Computed values

PbZn4Se5 (I4/mmm), at 6 GPa by PBEsol -> change in volume -7.101 %
W₃NbS₄Se₄ (Pm, no. 6), uniaxial [010] strain of -1.5% by GFN1-xTB (tight binding) -> density of states within about 0.4 eV of the Fermi level 0.311 states/eV per atom, energy relative to the unstrained cell 1.921 meV/atom, uniaxial stress, positive in tension -2.290 GPa
ordered Ta₀.₇₅Nb₀.₂₅C (Cmmm, no. 65) by LAK -> density of states within about 0.2 eV of the Fermi level 0.309 states/eV per atom
ScPb2SbO6 (P4/mmm), +1.2% biaxial strain in the (100) plane by optB88-vdW -> calculated band gap 2.26 eV
eskolaite (chromia), (101̄0) in-plane biaxial strain of +1% by PBEsol -> electron effective mass 1.74 electron masses
WTaN₂ (P3m1, no. 156), +2% uniaxial deformation along [0001], cell otherwise fixed by r2SCAN -> density of states within about 0.2 eV of the Fermi level 0.785 states/eV per atom, mean Fermi velocity 2.547 10⁵ m/s, energy relative to the unstrained cell 8.554 meV/atom, uniaxial stress, positive in tension 10.97 GPa
NiCoTiSi₆ (P3m1, no. 156), shear strain of +3% between the [0001] and [112̄0] directions by PBEsol -> mean distance to the nearest neighbour 2.306 Å, shortest distance from Si to its first shell of neighbours 2.251 Å, longest distance from Si to its first shell of neighbours 2.887 Å
TiZr₂HfN₄ (Pmm2, no. 25), (001) in-plane biaxial strain of +3% by MACE-MPA-0 (machine-learned potential) -> volume 11.9 Å³ per atom
CuLuSSe (I4₁md, no. 109) by PET-MAD-S 1.6 (machine-learned potential) (remark: without LO-TO splitting) -> highest zone-center phonon 328 cm⁻¹
SnCa₃Br₈ (P3m1, no. 156) by HSE06@PBE -> calculated smallest direct gap 3.291 eV
Al₃Cu₃Ni₂ (P6̄m2, no. 187) by r2SCAN -> density of states within about 0.2 eV of the Fermi level 0.473 states/eV per atom
ordered MnP₀.₅As₀.₅ (Pmn2₁, no. 31), (001) in-plane biaxial strain of -3% by MACE-MPA-0 (machine-learned potential) -> volume 12.4 Å³ per atom
silver sulfate (Ag₂SO₄) (Fddd, no. 70), constrained to the Na₂SO₄ lattice by PBE (remark: doubtful) -> hole mass (harmonic mean over directions) 2.095 m_e
TeSe₁₁ (C2, no. 5) by PBE+D3(BJ) -> shortest distance from Se to its first shell of neighbours 2.438 Å, longest distance from Se to its first shell of neighbours 2.630 Å
ordered In₀.₅Ga₁.₅O₃ (Cm, no. 8) by vdW-DF2 -> electron effective mass 0.16 electron masses
Ti₂SnBaO₆ (I4mm, no. 107) by PBE -> density 5.036 g/cm³, mean distance to the nearest neighbour 1.999 Å, lattice constant a 5.438 Å, lattice constant c 9.985 Å, mean distance from the Sn site to its 12 nearest neighbours 2.886 Å